Simulation summary

* hafnium titanium carbide (HfTiC) (space group Pmn2_1, orthorhombic): r²SCAN+SOC volume 14.7 Å³ per atom